TlPO3 (P21/c) was studied in r²SCAN shifted to the HSE06 gap, where its refractive index at 589 nm (along b) equals 1.82, its refractive index at 589 nm (at 51° from c) equals 1.84 and its refractive index at 589 nm (at 30° from a) equals 1.88.